Calculations on tetragonal SrFe2P2 [I4/mmm] with r²SCAN yield a d ln μ/d ln V of the magnetic moment μ of 1.28 and a hydrostatic bulk modulus of 60.4 GPa.
Calculations on trigonal BaYPd2Ga2 [P-3m1] with r²SCAN yield a mean Bader atomic volume of barium of 29.1 Å³, a mean Bader atomic volume of yttrium of 15.0 Å³, a mean Bader atomic volume of palladium of 26.9 Å³ and a mean Bader atomic volume of gallium of 21.6 Å³.
Calculations on cubic NaTl2MoF6 [Fm-3m] with r²SCAN+U shifted to the HSE06 gap yield a refractive index in the long-wavelength limit of 1.80, an ε_inf of 3.23, a 589 nm refractive index of 1.84, an Abbe number of 28, a direct-transition absorption onset at α = 1 × 10⁴ cm⁻¹ of 4.83 eV and a theoretical onset–gap separation (E_onset − E_gap) of 1.87 eV.
Calculations on orthorhombic Ca2La5Si2 [Cmce] with r²SCAN yield a volume of 36 Å³ per atom.
Calculations on monoclinic Rb3AlSe3 [C2/m] with r²SCAN+rVV10 shifted to the HSE06 gap yield a refractive index in the long-wavelength limit of 1.93, an ε_inf of 3.73, a 589 nm refractive index of 2.00, a Δn(λ → ∞) of 0.052, a birefringence at a wavelength of 589 nm of 0.063 and an Abbe number of 17.
With r²SCAN, we obtain for tetragonal TbCuAs2 [P4/nmm] an unscreened free-carrier plasma energy ħω_p of 5.33 eV, a smallest eigenvalue of the unscreened plasma frequency tensor of 1.24 eV, an energy of the lowest plasmon mode of 17.12 eV, a total solar absorptance of an opaque surface of 46 %, a luminous transmittance T_lum for a 10 nm thin film of 38 % and a hyperbolic bandwidth of 0.97 eV.
With r²SCAN+rVV10 shifted to the HSE06 gap, we obtain for C18H28Br2 [P-1] a principal refractive index at 589 nm (19° from b) of 1.61, an index of refraction at 42° to the a-axis for a wavelength of 589 nm of 1.75 and an index of refraction at 589 nm for light polarized 15° from the c-axis of 1.86.
Calculations on triclinic Tl2SrFeBr6 [P-1] with r²SCAN+U+rVV10 shifted to the HSE06 gap yield a direct-transition absorption onset at α = 1 × 10⁴ cm⁻¹ of 4.17 eV, a theoretical onset–gap separation (E_onset − E_gap) of 0.40 eV, a direct-transition absorption onset at α = 10 × 10⁴ cm⁻¹ of 4.69 eV, a direct absorption coefficient at 589 nm of 0.00 per μm and an ideal solar cell efficiency for a 0.5 μm thick absorber with direct absorption only of 0.1 %.
With r²SCAN shifted to the HSE06 gap, we obtain for monoclinic CaV2TeO8 [C2/m] an index of refraction at 27° to the a-axis for a wavelength of 589 nm of 2.32, an index of refraction at 589 nm for light polarized 27° from the c-axis of 2.36 and a refractive index along the b axis at 589 nm of 2.44.
Calculations on tetragonal La2Rh4GeAs3 [P-4m2] with r²SCAN yield a plasma frequency ωp of 3.58 eV, a root-mean-square Fermi velocity of 4.01 ×10⁵ m/s, a ρ·λ of 16.3 ×10⁻¹⁶ Ω m², a minimum plasma frequency of 1.91 eV, a maximum plasma energy ħω_p of 4.17 eV and a ρλ along the most favorable axis of 12.1 ×10⁻¹⁶ Ω m².
With r²SCAN+rVV10, we obtain for BaAgAs2 [Cmcm] a G-modulus of 24.9 GPa, an E of 65.8 GPa, a lateral contraction ratio ν of 0.32, a D_calc of 6.57 g/cc, a hydrostatic bulk modulus of 60.9 GPa and a universal anisotropy index (5G_V/GR + KV/KR − 6) of 0.34.
With r²SCAN, we obtain for rhombohedral Co2NiPtAl4 [R-3m] a Vzz at the Co nucleus of 0.00 ×10²¹ V/m², a Vzz at the Ni nucleus of -0.43 ×10²¹ V/m², a (Vxx − Vyy)/Vzz at the Ni site of 0.00, a magnitude of the Ni quadrupole coupling constant of 1.68 MHz and a highest ν_NQR(Ni) of 0.838 MHz.